## interstitial O in amorphous InGaZnO4 of low density (4.75 g/cm³), at a site where it rests at charge 0 as a peroxide ion, with O bonded to Ga at 1.90 Å, Ga at 1.95 Å, and O bonded to Zn at 2.07 Å, In at 2.33 Å
HISS results
remark: a learned potential made the glass; not checked against measurements, and a related check on crystals missed; one site in one model
transition level below conduction band (0/-2): 1.44 eV
transition level above valence band (0/-2): 2.17 eV